1. amorphous InGaZnO4, In atom (bonded to 6 O; 2.70 Å from the defect) at interstitial H (charge -1; as a hydroxyl; nearest metals Ga at 2.4 Å, Zn at 2.7 Å, In at 2.7 Å, Ga at 2.9 Å and Ga at 3.0 Å): HSE06 on r²SCAN geometries (remark: such values missed their lab check, which had only other elements; a learned potential made the glass; metals trap two of the electrons, and in HSE06 such forms are almost never as stable as charge +1; includes a lasting rearrangement of the glass; the sign means little, as η is near 1) ¹¹⁵In C_Q -135 MHz